Relaxed structures from a DFT study of a free-standing (100) film of 8 cation layers cut from anatase (I41/amd) TiO2; 2×1 cell, with 2 H2O taken up on each face per 72 Å² cell

They can include metastable forms, forms that only their symmetry keeps from distorting, and reference structures, such as a clean host or a free molecule. Many lattices were held, and may come from another functional. Learned potentials proposed many of the starting structures, and made any amorphous part.

A film (8 H, 68 O and 32 Ti atoms), relaxed in r2SCAN+rVV10:
108
Lattice="7.5494 0 0 0 9.5298 0 0 0 32.4" pbc="T T F"
H 3.163 9.183 7.006
H 6.489 9.245 7.164
O 3.963 9.335 7.52
O 7.384 9.342 7.516
H 0.037 6.924 8.778
H 3.926 6.929 8.794
Ti 0.027 0.025 9.314
Ti 3.822 0.029 9.341
O 1.898 0.39 9.363
O 0.007 2.031 9.436
O 3.788 2.03 9.444
O 5.669 0.39 9.541
O 0.034 7.55 9.508
O 3.77 7.548 9.513
O 1.895 4.216 9.617
O 5.666 4.227 9.622
Ti 1.895 2.414 9.78
Ti 5.674 2.417 9.797
Ti 1.891 4.74 11.417
Ti 5.667 4.749 11.414
O 1.891 6.706 11.436
O 5.666 6.718 11.409
O 0.026 9.088 11.394
O 3.73 9.087 11.396
O 1.889 2.661 11.534
O 5.673 2.684 11.545
O 0.005 5.139 11.464
O 3.778 5.139 11.468
Ti 0.006 7.145 11.456
Ti 3.774 7.141 11.46
O 1.887 0.362 13.338
O 5.662 0.362 13.304
O 3.793 7.518 13.312
O 7.544 7.516 13.308
Ti 0 9.51 13.252
Ti 3.772 9.511 13.257
O 0.001 1.948 13.416
O 3.776 1.948 13.407
O 1.889 4.296 13.377
O 5.664 4.303 13.385
Ti 1.888 2.355 13.483
Ti 5.663 2.357 13.486
O 1.891 6.727 15.189
O 5.665 6.724 15.204
Ti 0.003 7.148 15.189
Ti 3.778 7.148 15.192
O 3.78 9.099 15.215
O 7.544 9.095 15.212
O 1.898 2.745 15.304
O 5.659 2.742 15.305
Ti 1.89 4.756 15.275
Ti 5.665 4.757 15.273
O 0.004 5.144 15.267
O 3.776 5.145 15.273
O 1.892 0.38 17.112
O 5.664 0.38 17.118
O 0.009 7.507 17.08
O 3.775 7.511 17.083
Ti 0.004 9.522 17.11
Ti 3.777 9.521 17.113
O 0.004 1.959 17.179
O 3.778 1.962 17.201
Ti 1.89 2.385 17.195
Ti 5.666 2.382 17.197
O 1.882 4.333 17.171
O 5.669 4.332 17.173
Ti 0.003 7.124 18.899
Ti 3.776 7.119 18.904
O 3.777 5.127 19.043
O 1.89 6.713 18.976
O 5.666 6.714 18.972
O 0.004 9.069 18.999
O 3.777 9.061 19.009
O 1.878 2.753 19.076
O 5.687 2.753 19.076
Ti 1.889 4.746 19.135
Ti 5.662 4.747 19.127
O 0.002 5.128 19.085
O 0.01 7.452 20.84
O 1.895 0.376 20.919
O 5.668 0.375 20.918
O 3.781 1.941 20.946
Ti 1.897 2.381 20.929
Ti 5.664 2.377 20.928
O 3.783 7.424 20.853
O 0.007 1.956 20.982
O 1.924 4.324 20.991
O 5.613 4.324 20.99
Ti 0.007 9.515 20.972
Ti 3.781 9.505 20.969
Ti 0.016 7.183 22.587
Ti 3.787 7.179 22.608
O 0.011 5.156 22.821
O 0.009 8.995 22.763
O 3.785 8.981 22.769
O 1.929 2.786 22.877
O 5.654 2.783 22.874
O 1.899 6.797 22.949
O 5.68 6.797 22.945
Ti 5.716 4.796 23.041
O 3.791 5.157 23.04
Ti 1.916 4.791 23.073
H 1.917 2.161 23.607
H 5.836 2.168 23.59
O 1.687 4.578 24.864
O 5.899 4.569 24.861
H 0.782 4.486 25.196
H 5.114 4.406 25.394
